Computed values

HSE06 on r²SCAN geometries predicts that 4H-SiC (P63mc) doped with bismuth to 3.0×10²¹ cm⁻³ (6.25% of the carbon sites) (periodic array of neutral dopants, site beside 4 Si (hexagonal), at the undoped r2SCAN lattice, site symmetry 3m, no spin-orbit coupling) (remark: not checked against measurements; another form is close in energy, and other methods may prefer it; the valence band edge is ill-defined) has a computed mean energy of the lowest minority-spin Bi p level in the gap (above the valence band edge) of 0.41 eV, a computed bottom of the lowest minority-spin Bi p level in the gap (above the valence band edge) of 0.25 eV, a computed top of the lowest minority-spin Bi p level in the gap (above the valence band edge) of 0.91 eV, a filling of the lowest minority-spin Bi p level in the gap of 100 % and a share on Bi of the lowest minority-spin Bi p level in the gap of 37 %.